Within r²SCAN, Ba$_2$Ir$_3$PdSb$_4$ in P$\bar{4}$m2, no. 115 is found to have a density of 10.2 g/cm³.